First-principles data

Q: What does rev-vdW-DF2 give for the sublimation of crystalline CdBr$_{2}$ as intact molecules (layered form in space group P63mc, primitive cell containing 2 formula units) (remark: this method missed its lab check on differences between like compounds; this functional's sublimation energies depend on the pseudopotentials)?
A: The ΔE$_{sub}$ (static, no vibrations) is 153.2 kJ/mol and the sublimation enthalpy ΔH$_{sub}$ at 298 K is 149.7 kJ/mol.

Task: estimate the rev-vdW-DF2 result for the reaction Al(Me-amd)Cl2* → Al(Me-amd)Cl* + Cl* on Al/Cu-terminated θ-CuAl2(101) (Me-amd: N,N'-dimethylacetamidinate) (remark: this method puts whole depositions too far uphill).
Answer: energy change of the surface reaction, each species adsorbed on its own 0.08 eV

Q: What does DFT (r2SCAN) give for an O-on-C substitution paired with a B-on-Si substitution in 4H-carborundum (4H polytype, charge 0, Cs symmetry, atom: the defect's O, with 3 Si as neighbours)?
A: The on-site force constant along the stiffest axis (all other atoms fixed) is 14.7 eV/Å², the intermediate principal value of the onsite force-constant tensor Φ$_{ii}$ (all other atoms clamped) is 14.0 eV/Å² and the on-site force constant along the softest direction (all other atoms fixed) is 8.88 eV/Å².

Task: estimate the r2SCAN+rVV10 result for the band of the rock of CH3 bonded to C (mixed with the rock of CH2 bonded to C and O; the highest in wavenumber of 3 such; one mode per cell) at the reacting site after the step O-H* + SiMe3(OEt) → O-SiMe2(OEt)* + CH4 on SiO$_{2}$ (amorphous, surface OH: 4.1 nm⁻²) (1.5 nm² supercell) (remark: not checked against measurements; one small patch, and a learned potential made the glass; the product may have lower forms).
Answer: out-of-plane IR intensity per cell 4.9 km/mol